DFT results

K3Bi2I6Br3 in P-3m1 by r2SCAN+rVV10 -> D_calc 4.22 g/cm³, energy relative to the most stable decomposition products 76 meV atom⁻¹, cohesive energy per atom 2.55 eV atom⁻¹
BaLaO in P4/nmm, (102) facet by r2SCAN+rVV10 -> E_surf 0.52 J/m2